First-principles data

CuErSrS₃ (Cmcm), (011) surface, terminated by Cu over S; r2SCAN meta-GGA; shift of the outer Cu atoms toward the vacuum, relative to the slab midplane -0.28 Å
HoHSe (P6̄m2), (112̄2) surface, terminated by HoHSe over HoHSe; r2SCAN meta-GGA; shift of the outer H atoms toward the vacuum, relative to the slab midplane -0.06 Å; shift of the outer Ho atoms toward the vacuum, relative to the slab midplane -0.23 Å; shift of the outer Se atoms toward the vacuum, relative to the slab midplane 0.09 Å
KPS (P1̄), (001) surface, terminated by O over O and K; r2SCAN meta-GGA; shift of the outer O atoms toward the vacuum, relative to the slab midplane -0.03 Å
Ni₅La₂C₃ (P4/mbm), (100) surface, terminated by Ni over La; r2SCAN meta-GGA; shift of the outer Ni atoms toward the vacuum, relative to the slab midplane -0.06 Å
Pd₈Co (I4/mmm), (100) surface, terminated by 3 Pd over CoPd₂; r2SCAN meta-GGA; shift of the outer Pd atoms toward the vacuum, relative to the slab midplane -0.06 Å
Cu3Ga2(SeO3)6 (P21/c), (001) surface, ending in O (out of SeO) over half a plane of O, Se (out of SeO) and 2 O; r2SCAN meta-GGA; shift of the outer O atoms toward the vacuum, relative to the slab midplane 0.92 Å
AlNi₂La₂ (C2/c), (001) surface, terminated by a half-occupied layer of Ni over La; r2SCAN meta-GGA; shift of the outer Ni atoms toward the vacuum, relative to the slab midplane -0.46 Å
palladium(II) oxychloride (I4₁/amd), (101) surface, terminated by a half-occupied layer of Pd over Cl; r2SCAN meta-GGA; shift of the outer Pd atoms toward the vacuum, relative to the slab midplane -0.45 Å